Calculated properties

| Formula | Symmetry | System | Theory | Remark | Formation energy E_f [eV] |
|---|---|---|---|---|---|
| Mg2Cd6S3Se5 | Cm | neutral point defect V_Cd (site 3 of 6), 32-atom cell, from the pure elements | HSE06 | doubtful: it includes the strain energy of another functional's geometry | 4.9 |
| YAlSn2 | P4/mmm | neutral point defect Al_Sn, 32-atom cell, from the pure elements | r²SCAN | - | 0.1 |
| Ga5Al3P2As6 | Pm | neutral point defect As_P (next to 1 Al and 3 Ga), 32-atom cell, from the pure elements | r²SCAN | - | 0.1 |
| ordered Ba0.5Ca0.5N2 | C2 | neutral point defect Ca_i, 24-atom cell, from the pure elements | PET-MAD-S 1.6 (machine-learned potential) | - | 2.4 |
| Hf4VC5 | R-3m | neutral point defect Va_C (site 1 of 3), 30-atom cell, from the pure elements | MACE-MPA-0 (machine-learned potential) | - | 1.3 |
| Mg3AgIn12 | P4/mmm | neutral point defect V_Mg (site 1 of 2), 32-atom cell, from the pure elements | PET-OMat-S (machine-learned potential) | - | 0.4 |
| Mg3Cd2Zn2O7 | Cm | neutral point defect V_Mg (site 1 of 3), 42-atom cell, from the pure elements | r²SCAN | - | 9.0 |
| Ta2Nb2As5P3 | Cm | neutral point defect As_P (next to 3 As, 2 Nb and 1 Ta), 36-atom cell, from the pure elements | PET-MAD-S 1.6 (machine-learned potential) | - | 0.3 |